First-principles data

r2SCAN+rVV10 gives Li2Si(0001) surface (R-3m) a surface energy of 0.47 J/m².